First-principles data

| compound | symmetry | case | theory | remark | result | measured |
|---|---|---|---|---|---|---|
| ZrSeTe | P3m1, no. 156 | free-standing 2D crystal, layer count 4 | LDA | - | average DOS within approximately ±0.2 eV of the Fermi level 0.236 states/eV per atom | - |
| wurtzite CdSe | P63mc | (10-10) surface, 3.7 Å film | rSCAN | doubtful: it includes the strain energy of another functional's geometry | specific surface energy 0.27 J/m² | - |
| epsilon-In2S3(10-11) slab | - | 5.5 Å slab | HSE06@PBE | - | calculated E_gap 2.30 eV | bulk In2S3 (β, I41/amd): band gap 2.0 eV |
| ReAg2Cl6 | R-3, no. 148 | - | LDA | - | maximum spin magnetic moment on a single atom 2.025 Bohr magnetons | - |
| Sn3Ge6SeS5Te3 | P31m, no. 157 | - | PET-OMAD-S (machine-learned potential) | - | transverse acoustic velocity v_T in polycrystalline form 1.990 km/s; θ_D from elastic constants 230.5 K | - |
| Sn3SiO8 | C2, no. 5 | - | PBEsol | doubtful | hole effective mass (harmonic mean over directions) 5.875 m₀ | - |
| K8Sb5P | Cm, no. 8 | - | r²SCAN+D3(BJ) | - | calculated E_gap 0.00 eV | - |
| WRu3 | P63/mmc | - | WC | - | average DOS within approximately ±0.2 eV of the Fermi level 1.018 states/eV per atom | - |
| As4S4TeSe | Imm2 | - | PBEsol+D3 | doubtful: it relaxed to a cell whose proportions differ from the given one's by over 8% | conduction-band effective mass 0.50 m₀ | - |
| Zn2SSe(11-20) slab | R3m, no. 160 | 7.8 Å slab | HSE06@PBE | - | E_vac − E_VBM 6.59 eV | - |
| Ge2CO2 | I-4m2, no. 119 | free-standing 2D crystal, 1L nanosheet | HSE06@PBE | - | E_vac − E_VBM 8.48 eV | - |
| GaTaTe4 | P2/m, no. 10 | - | PBE+D3(BJ) | - | cell length a 6.235 Å; unit cell dimension b 3.660 Å; cell length c 7.149 Å; density ρ 7.752 g/cm³; average distance from each atom to its closest neighbor 2.779 Å; lattice angle β of the conventional cell 92.37 degrees | - |
| Mg2CdZnO4 | P3m1 | - | PBE | doubtful | static ε_r 8.7 | - |
| CaMnBi2 | P4/nmm | (100) surface, 9.0 Å film | PBEsol | not the ground state | specific surface energy 0.60 J/m² | - |
| Ti2Sn2S7Te | Pm, no. 6 | neutral S_Sn defect (site 2 of 2), 24-atom simulation cell | PBE+D3(BJ) | - | mean radial displacement of the defect's first coordination shell (positive outward) -0.099 Å; largest atomic shift in the host crystal 0.128 Å | - |
| RbAlO2 | Pna21 | (100) surface, 8.5 Å film | r²SCAN | - | electron affinity (EA) 0.35 eV | - |
| Ni3Sn | P63/mmc | neutral Sn vacancy, 24-atom cell | PBEsol | - | average DOS within approximately ±0.4 eV of the Fermi level 0.984 states/eV per atom; spin polarisation near the Fermi level -4.20 %; maximum spin magnetic moment on a single atom 0.042 Bohr magnetons | - |
| Na4Mg4Sb3P | Cm, no. 8 | neutral V_Na defect (site 4 of 4), 48-atom supercell, referenced to the pure elements | revPBE | doubtful: it includes the strain energy of another functional's geometry | formation energy E_f 1.48 eV | - |
| Nb2CS2 | - | sheet | PBE | - | average DOS within approximately ±0.4 eV of the Fermi level 0.273 states/eV per atom | - |
| ZnCd2Se2Te(11-20) slab | P3m1, no. 156 | 4.4 Å slab | HSE06@PBE | - | calculated smallest direct gap 2.784 eV | - |
| ZrTaSnSe4S2 | - | sheet | PBEsol | doubtful: it includes the strain energy of another functional's geometry | ΔH_f -0.85 eV atom⁻¹ | - |
| TlSe(101) slab | I4/mcm, no. 140 | 7.8 Å slab | HSE03 | doubtful: the cells may differ in a second way, such as a distortion that only some of them made, so their differences needn't come from the stated change | calculated E_gap 0.93 eV | bulk TlSe (I4/mcm): band gap 0.74 eV (298 K) |
| TaW3 | Fm-3m | (110) surface, 6.7 Å film | LDA | doubtful | average DOS within approximately ±0.2 eV of the Fermi level 0.997 states/eV per atom | - |
| LiVO2 | P4/mmm | Pd substituting for Li, 1 in 8 | PBEsol | doubtful | ΔE_sub 6.71 eV | - |
| Ge3Si4 | Cm, no. 8 | - | r²SCAN | - | calculated widest DOS gap near the Fermi level E_F 0.533 eV; calculated energy gap between occupied and unoccupied states 0.533 eV | - |
| LiCl | - | (10-10) slab, thickness ~14 Å, Br replacing the outermost Cl atoms | HSE06@PBE | - | calculated E_gap 5.91 eV | - |
| Ta5Nb(100) slab | P2/m, no. 10 | 5.7 Å slab | PBEsol | - | vacuum work function 3.75 eV | - |
| In3AlGa2P6 | P31m, no. 157 | Si_In defect, 1 of 9 replaced | r²SCAN | - | cell length a 6.904 Å; cell length c 6.571 Å; average distance from the dopant site to its 4 nearest neighbors 2.284 Å; volume change per atom -1.686 % | - |
| LaPtIn | P-62m | (10-10) surface, 6.7 Å film | PBE | - | vacuum work function 2.69 eV | - |
| NbSiC2(11-20) slab | R3m, no. 160 | 8.0 Å slab | PBE | - | average distance from each atom to its closest neighbor 1.911 Å; z_max − z_min of the slab's atomic positions 6.525 Å; minimum nearest-neighbour distance 1.816 Å | - |
| TiMoFe2(110) slab | P4/mmm, no. 123 | 8.3 Å slab | PBE | - | average distance from each atom to its closest neighbor 2.505 Å; z_max − z_min of the slab's atomic positions 6.507 Å; minimum nearest-neighbour distance 2.476 Å | - |
| CaB6(110) slab | Pm-3m, no. 221 | 14.7 Å slab | r²SCAN | - | vacuum work function 5.16 eV | CaB6 (Pm-3m): work function 2.86 eV (Richardson constant 2.6 A/cm2K2) |